Calculated properties

r2SCAN predicts that CuAlSnSe4 (space group I-4) (+2% biaxial strain in the (001) plane) has an E(ε) − E(0) of 3.090 meV/atom and a mean in-plane stress (negative in compression) of 0.948 GPa.
CHGNet 0.3.0 (machine-learned potential) gives alpha-PbO2-type SnO2 (space group Pbcn) (+1.6% biaxial strain in the (001) plane) an E(ε) − E(0) of 3.727 meV/atom and a mean in-plane stress (negative in compression) of 2.891 GPa.
r2SCAN predicts that InGa2Al3As4Sb2 (space group No. 8) (uniaxial [100] strain of +3%) has an E(ε) − E(0) of 6.746 meV/atom and a uniaxial stress (+ tensile, − compressive) of 2.794 GPa.
GFN1-xTB (tight binding) gives Al6P5As (space group No. 21) (+2.4% axial strain along [010] at fixed cross-section) an E(ε) − E(0) of 3.845 meV/atom and a uniaxial stress (+ tensile, − compressive) of 2.312 GPa.
PBEsol gives ZrGeO4 (space group Cmmm) (-0.75% uniaxial strain along [100]) an E(ε) − E(0) of 0.682 meV/atom and a uniaxial stress (+ tensile, − compressive) of -2.514 GPa.
PET-OMAD-S (machine-learned potential) predicts that ZnIn4N4S (space group No. 160) (-1% equibiaxial strain in (0001)) has an E(ε) − E(0) of 2.424 meV/atom and a mean in-plane stress (negative in compression) of -2.427 GPa.
PET-MAD-S 1.6 (machine-learned potential) predicts that Mg4ZnS2Se3 (space group Imm2) (+0.75% biaxial strain in the (001) plane) has an E(ε) − E(0) of 0.496 meV/atom and a mean in-plane stress (negative in compression) of 0.424 GPa.
PBEsol+D3(BJ) predicts that MgHgZn2Se4 (space group P-4m2) (-1.5% biaxial strain in the (001) plane) has an E(ε) − E(0) of 1.965 meV/atom and a mean in-plane stress (negative in compression) of -0.877 GPa.